First-principles data

| Formula | Case | Theory | Remark | Electric quadrupole coupling constant C_Q of the O-17 nucleus [MHz] |
|---|---|---|---|---|
| amorphous In-Ga oxide (In:Ga = 1:1) | O atom (bonded to 3 In and 1 Ga at 1.86 to 2.32 Å), defect-free, quenched sample 1 | r2SCAN with semicore states | such values missed their lab check; a learned potential made the glass | -2.74 |